Computed values

crystal  space group  system  method  remark  energy of substitution [eV]
Ga4Ir2Sc  R-3m  substitutional Zn impurity at the Ga site (ZnGa) (10-fold site), on 1 of 16 sublattice sites  rev-vdW-DF2  doubtful: it includes the strain energy of another functional's geometry  0.42
Ge2WZr2  P4/mbm  substitutional Hf impurity at the Zr site (HfZr), on 1 of 12 sublattice sites  HSE06  doubtful: it includes the strain energy of another functional's geometry  0.23
CdTe3Zn2  C2221  substitutional Hg impurity at the Zn site (HgZn) (site 2 of 2), on 1 of 8 sublattice sites  GAM  doubtful: it includes the strain energy of another functional's geometry  0.61
Ga2ScY2  P4/mbm  substitutional Gd impurity at the Y site (GdY), on 1 of 12 sublattice sites  HSE06  doubtful: it includes the strain energy of another functional's geometry  0.24
Au5GaSn4  P1  substitutional In impurity at the Sn site (InSn) (site 2 of 4), on 1 of 12 sublattice sites  r2SCAN+SOC  doubtful: it includes the strain energy of another functional's geometry  -0.32
Cd5Se5TeZn  Pmm2  substitutional Ga impurity at the Cd site (GaCd) (site 5 of 5), on 1 of 10 sublattice sites  WC  doubtful: it includes the strain energy of another functional's geometry  0.45
4Hb-tantalum disulfide  P63/mmc  substitutional Sb impurity at the Ta site (SbTa) (site 1 of 2), on 1 of 12 sublattice sites  LDA  doubtful: it includes the strain energy of another functional's geometry  4.25
AgGa8Mg2  Cmmm  substitutional Ge impurity at the Ga site (GeGa) (site 3 of 3), on 1 of 24 sublattice sites  r²SCAN  -  0.38